Simulation summary

the reaction 3 Ni(tmeda)Cl2(g) + 1/2 [AlCl3]2(g) + 9/2 H2(g) → Ni3Al(s) + 3 tmeda(g) + 9 HCl(g) (tmeda: tetramethylethylenediamine) was studied in ωB97M-V with measured sublimation enthalpies and rev-vdW-DF2's formation energy of the solid (remark: this method missed its lab check), where its enthalpy change of the reaction at 298 K equals 5.54 eV.